Computed values

crystal; symmetry; functional; remark; result; lab value
TaMo2; P4/mmm; PET-OMat-S (machine-learned potential); -; "G_VRH 84.16 GPa; E_VRH 225.3 GPa; C11 390.0 GPa; C12 154.5 GPa; C13 155.5 GPa; C33 381.8 GPa"; -
IrRh2Pt; I-4m2; SevenNet-0 (machine-learned potential); -; "G_VRH 62.33 GPa; E_VRH 173.0 GPa; C11 299.0 GPa; C12 238.4 GPa; C13 233.8 GPa; C33 305.6 GPa"; -
PdWP2; P63/mmc; PET-OMat-S (machine-learned potential); -; "G_VRH 62.05 GPa; E_VRH 165.6 GPa; C11 222.3 GPa; C12 118.3 GPa; C13 138.7 GPa; C33 277.6 GPa"; -
Ti6PdAg; Pm-3; PET-OMAD-S (machine-learned potential); -; "G_VRH 56.65 GPa; E_VRH 147.8 GPa; C11 208.1 GPa; C12 84.59 GPa; C44 53.49 GPa; ν (Hill average) 0.304"; -
YAgTe2; C2/m; PET-OMAD-S (machine-learned potential); -; "G_VRH 21.51 GPa; E_VRH 56.84 GPa; ν (Hill average) 0.321; v_L (polycrystal) 3.450 km s⁻¹; transverse wave speed c_T in a polycrystalline solid 1.771 km s⁻¹; Debye temperature (elastic) 196.0 K"; -
NbRu4Zn2Ge; P4/mmm; PET-OMat-S (machine-learned potential); -; "G_VRH 84.09 GPa; E_VRH 222.2 GPa; C11 322.7 GPa; C12 137.7 GPa; C13 160.2 GPa; C33 306.5 GPa"; -
ordered Si0.5Sn0.5; I212121; DFT-PBEsol; -; "G_VRH 36.92 GPa; E_VRH 92.43 GPa; ν (Hill average) 0.252; empirically estimated Vickers hardness 5.576 GPa; v_L (polycrystal) 4.927 km s⁻¹"; -
Ra2ZnTeO6; Fm-3m; PET-MAD-S 1.6 (machine-learned potential); -; "G_VRH 58.45 GPa; E_VRH 148.8 GPa; C11 149.7 GPa; C12 89.27 GPa; C44 90.69 GPa; ν (Hill average) 0.273"; -
Fr6H2BrCl3; Cm; PET-MAD-S 1.6+D3(BJ) (machine-learned potential); -; "G_VRH 5.94 GPa; E_VRH 15.46 GPa; highest Γ-point phonon frequency of the simulation cell 490.6 cm^-1; energy of mixing ΔE_mix (reference states: Fr3HCl2 and Fr3HBr2, both in space group P-3m1) 0.854 meV atom⁻¹; ν (Hill average) 0.302; v_L (polycrystal) 1.978 km s⁻¹"; -
Ba2ZnCd3Al2Si2; C2; PET-OMAD-S (machine-learned potential); -; "G_VRH 36.80 GPa; E_VRH 90.08 GPa; highest Γ-point phonon frequency of the simulation cell 341.8 cm^-1; ν (Hill average) 0.224; v_L (polycrystal) 4.264 km s⁻¹; transverse wave speed c_T in a polycrystalline solid 2.543 km s⁻¹"; -
SrGeSSe; P4/mmm; PET-MAD-S 1.6 (machine-learned potential); -; "G_VRH 34.33 GPa; E_VRH 85.88 GPa; C11 97.63 GPa; C12 52.19 GPa; C13 18.35 GPa; C33 143.9 GPa"; -
LaCoIrGe2; I-4m2; PET-OMat-S (machine-learned potential); -; "G_VRH 64.45 GPa; E_VRH 162.8 GPa; C11 201.8 GPa; C12 75.90 GPa; C13 82.48 GPa; C33 152.0 GPa"; -
LaAu2AgGa2; P-3m1; MACE-MPA-0 (machine-learned potential); -; "G_VRH 25.98 GPa; E_VRH 70.32 GPa; C11 137.2 GPa; C12 74.01 GPa; C13 56.22 GPa; C33 94.14 GPa"; -
Ti6AlIn2N3; C2/m; SevenNet-0 (machine-learned potential); -; "G_VRH 52.56 GPa; E_VRH 140.5 GPa; highest Γ-point phonon frequency of the simulation cell 511.7 cm^-1; energy of mixing ΔE_mix (reference states: Ti2InN and Ti2AlN, both in space group R-3m) -1.321 meV atom⁻¹; ν (Hill average) 0.336; v_L (polycrystal) 6.093 km s⁻¹"; -
AlSbSiS; P3m1; PET-MAD-S 1.6+D3(BJ) (machine-learned potential); -; "G_VRH 22.23 GPa; E_VRH 54.64 GPa; C11 107.9 GPa; C12 27.30 GPa; C13 11.23 GPa; C33 35.57 GPa"; -
Ge3TiO8; P2/m; DFT (r2SCAN); -; "G_VRH 141.6 GPa; E_VRH 356.5 GPa; ν (Hill average) 0.259; v_L (polycrystal) 8.775 km s⁻¹; transverse wave speed c_T in a polycrystalline solid 5.003 km s⁻¹"; -
Y2Co3Ge; R-3m; PET-OMat-S (machine-learned potential); -; "G_VRH 44.11 GPa; E_VRH 117.8 GPa; C11 192.9 GPa; C12 69.16 GPa; C13 86.74 GPa; C33 198.8 GPa"; -
In6PAs4Sb; Pmm2; PET-OMAD-S (machine-learned potential); -; "G_VRH 24.32 GPa; E_VRH 63.22 GPa; ν (Hill average) 0.300; empirically estimated Vickers hardness 3.672 GPa; v_L (polycrystal) 3.936 km s⁻¹; transverse wave speed c_T in a polycrystalline solid 2.104 km s⁻¹"; -
Mo8NbW; P-1; PET-OMat-S (machine-learned potential); -; "G_VRH 108.5 GPa; E_VRH 283.8 GPa; ν (Hill average) 0.307; v_L (polycrystal) 6.009 km s⁻¹; transverse wave speed c_T in a polycrystalline solid 3.169 km s⁻¹; Debye temperature (elastic) 418.2 K"; -
Sc6IrRu3Tl2; I4mm; PET-OMat-S (machine-learned potential); -; "G_VRH 47.45 GPa; E_VRH 122.0 GPa; highest Γ-point phonon frequency of the simulation cell 306.4 cm^-1; energy of mixing ΔE_mix (reference states: Sc3Ru2Tl and Sc3Ir2Tl, both in space group P4/mmm) -9.261 meV atom⁻¹; ν (Hill average) 0.286; v_L (polycrystal) 4.283 km s⁻¹"; -
MoIr7; Fm-3m; SevenNet-0 (machine-learned potential); -; "G_VRH 80.54 GPa; E_VRH 223.0 GPa; C11 385.4 GPa; C12 290.2 GPa; C44 114.6 GPa; ν (Hill average) 0.385"; -
Tl2Ag2SeTe; P-6m2; MACE-MPA-0 (machine-learned potential); -; "G_VRH 10.08 GPa; E_VRH 27.18 GPa; C11 61.44 GPa; C12 43.59 GPa; C13 16.16 GPa; C33 28.98 GPa"; -
HfTa3In8; I4/mmm; MACE-MPA-0 (machine-learned potential); -; "G_VRH 30.65 GPa; E_VRH 83.60 GPa; highest Γ-point phonon frequency of the simulation cell 176.6 cm^-1; energy of mixing ΔE_mix (reference states: HfIn2 and TaIn2, both in space group P4/mmm) 1.157 meV atom⁻¹; ν (Hill average) 0.364; v_L (polycrystal) 3.723 km s⁻¹"; -
indium(III) arsenide; P42/mnm; PET-OMAD-S (machine-learned potential); -; "G_VRH 14.72 GPa; E_VRH 40.15 GPa; C11 57.53 GPa; C12 47.45 GPa; C13 35.61 GPa; C33 92.37 GPa"; InAs (F-43m): shear modulus = 28 GPa, Young's modulus = 74 GPa
CuGeSb; P213; PET-OMAD-S (machine-learned potential); -; "G_VRH 12.83 GPa; E_VRH 36.62 GPa; C11 105.7 GPa; C12 73.35 GPa; C44 10.98 GPa; ν (Hill average) 0.427"; -
BiSbTe3; P21/m; DFT-PBEsol; -; "G_VRH 10.96 GPa; E_VRH 28.38 GPa; ν (Hill average) 0.295; v_L (polycrystal) 2.347 km s⁻¹; transverse wave speed c_T in a polycrystalline solid 1.266 km s⁻¹"; -
Cd4S2SeTe; P3m1; PET-OMat-S+D3(BJ) (machine-learned potential); -; "G_VRH 9.47 GPa; E_VRH 26.72 GPa; C11 67.46 GPa; C12 42.38 GPa; C13 37.23 GPa; C33 78.25 GPa"; -
Na2MoO2Se2; C2/c; SevenNet-l3i5 (machine-learned potential); doubtful: it relaxed to a cell whose proportions differ from the given one's by over 8%; "G_VRH 6.34 GPa; E_VRH 17.29 GPa; ν (Hill average) 0.363; v_L (polycrystal) 3.025 km s⁻¹; transverse wave speed c_T in a polycrystalline solid 1.402 km s⁻¹; Debye temperature (elastic) 162.1 K"; -
ordered SrTe0.25Se0.75; P4/mmm; SevenNet-l3i5 (machine-learned potential); -; "G_VRH 18.27 GPa; E_VRH 47.10 GPa; C11 60.44 GPa; C12 34.30 GPa; C13 17.08 GPa; C33 77.53 GPa"; -
Ca2In3GaTe8; Pm; PET-OMat-S (machine-learned potential); -; "G_VRH 9.39 GPa; E_VRH 24.88 GPa; ν (Hill average) 0.325; v_L (polycrystal) 2.640 km s⁻¹; transverse wave speed c_T in a polycrystalline solid 1.344 km s⁻¹; Debye temperature (elastic) 137.6 K"; -
Ca2MgS3; P-3m1; PET-OMAD-S (machine-learned potential); -; "G_VRH 40.74 GPa; E_VRH 100.8 GPa; C11 114.6 GPa; C12 36.81 GPa; C13 39.69 GPa; C33 113.8 GPa"; -
Hg3Al3Sb3SO2; Cm; SevenNet-l3i5 (machine-learned potential); -; "G_VRH 12.53 GPa; E_VRH 34.00 GPa; ν (Hill average) 0.357; v_L (polycrystal) 3.157 km s⁻¹; transverse wave speed c_T in a polycrystalline solid 1.490 km s⁻¹; Debye temperature (elastic) 165.9 K"; -